According to r2SCAN+rVV10, a NaLiMgGe(111) slab in F-43m, #216 (remark: may be polar) has a surface energy σ of 0.64 J/m2.

At the r2SCAN, of the electrons alone, at long wavelengths level, SrSc2O4 in Cmcm, #63 shows a birefringence of 0.045 and a refractive index of 2.050.

According to G0W0 from r2SCAN, MoRu3 in P-6m2 has a hot-electron lifetime at 2 eV (G0W0) of 6.4 fs, a mean free path for inelastic scattering of 2 eV electrons at the G0W0 level of 3.09 nm, a mean free path for inelastic scattering of 5 eV electrons at the G0W0 level of 1.6 nm, a G0W0 hole lifetime at 2 eV of 5.9 fs and a hole IMFP at 2 eV (G0W0) of 2.0 nm.

At the r2SCAN level, ScCrC2 in Pmmn, #59 shows a formation energy of -0.37 eV atom⁻¹.

According to Boltzmann equation in r2SCAN, with Cl's mass set to 79.9, SmMoO4Cl in C2/m, #12 (temperature: 300, mass of: Cl, mass: 79.9) has a r2SCAN Boltzmann-transport lattice thermal conductivity κ_lat at room temperature, averaged over x, y and z, with the mass of one element artificially changed of 1.87 W/(m K), a r2SCAN Boltzmann-transport lattice thermal conductivity κl along the best-conducting direction at room temperature after mass substitution on one element of 2.44 W/(m K), a smallest principal component of the lattice thermal conductivity tensor at room temperature from the Boltzmann transport equation with r²SCAN and a modified mass for one element of 1.41 W/(m K), a r2SCAN-BTE phonon thermal conductivity anisotropy factor (highest/lowest direction) at room temperature after changing the atomic mass of one element of 1.73, a direction-averaged κL at room temperature without isotope scattering (r2SCAN phonon BTE, modified atomic mass for one element) of 1.88 W/(m K) and an average frequency-normalised phonon broadening at room temperature from Boltzmann transport in r2SCAN with a modified mass for one element of 4.42 %.

According to r2SCAN, Tb2H4Se in R-3m has a mass per unit volume of 7.50 g cm⁻³ and an energy above the convex hull of competing phases of -6 meV per atom.

When La2Ti2O7 (P21) is measured, the optical gap is 4.0 eV. At the HSE06 level, La2Ti2O7 in Cmc2_1, #36 shows a theoretical energy gap of 4.54 eV.

At the Meep, on r2SCAN level, Ca2RuIrO6 in C2/m, #12 shows a wire-grid polarizer extinction ratio at 248 nm of 14.1 dB and a TM transmittance of the wire-grid polarizer at 248 nm of 62 %.